First-principles data

InGa5P6 [R3] by SCAN => formation enthalpy -0.42 eV atom⁻¹
wurtzite MgTe [P63mc, #186] by HSE06 => calculated E_gap 3.31 eV; vs observed: band gap = 3.49 eV (β, wurtzite, direct)
Rh-Pt-Cu compound Rh2PtCu3 [Amm2, #38] by SOGGA11 => atomic volume 13.6 Å3/atom
Ca2La2AlGa3Si4 [Cm, #8] by PET-OMAD-S (machine-learned potential) => Voigt–Reuss–Hill shear modulus 40.31 GPa, Hill-averaged Young's modulus 100.4 GPa, frequency of the highest optical mode at Γ in the computed cell 432.7 cm-1, enthalpy of mixing ΔH_mix from the P-3m1 end members CaLaAl2Si2 and CaLaGa2Si2 -11.63 meV/atom, VRH Poisson's ratio 0.245, v_L (polycrystal) 5.146 km s⁻¹